DFT results

bare Cu(110) versus amorphous HfO2 with 6.7 OH per nm², initial uptake of tetrakis(dimethylamido)hafnium after the inhibitor butanethiol (100 Pa; a full layer wherever it stays), precursor at 10 Pa
functional: transition-state theory on optB88-vdW//r2SCAN+rVV10 (no better than guessing on published processes)
remark: r2SCAN+rVV10 missed its lab check on sticking probabilities; first steps on ideal surfaces, not a film's selectivity; one patch of a glass that a learned potential made; the limits are for a further step that takes 1 s or no time; this approach missed its lab check on selectivity; uptake on Cu(110) is rough; uptake on HfO2 may be too low
lower bound on log10 of the ratio of uptake rates, Cu(110) to HfO2, at 150 °C: -43.7
lower bound on log10 of the ratio of uptake rates, Cu(110) to HfO2, at 250 °C: -37.2
lower bound on log10 of the ratio of uptake rates, Cu(110) to HfO2, at 350 °C: -32.7
upper limit of log10 of the uptake rate on Cu(110) over that on HfO2 at 150 °C: -26.0
upper limit of log10 of the uptake rate on Cu(110) over that on HfO2 at 250 °C: -20.6
upper limit of log10 of the uptake rate on Cu(110) over that on HfO2 at 350 °C: -17.0